Computed values

formula & symmetry & theory & result \\
\hline
CaMg8Y3 & P3m1 & OFR2 & D(E) averaged from about 0.4 eV below to about 0.4 eV above E$_F$ 0.939 states/eV per atom \\
Ba3 O12 Ru4 Sr1 & Pm, no. 6 & DFT (PBEsol) & D(E) averaged from about 0.4 eV below to about 0.4 eV above E$_F$ 0.561 states/eV per atom; spin polarization ratio near the Fermi energy -4.13 %; maximum atom-resolved spin moment 0.903 Bohr magnetons \\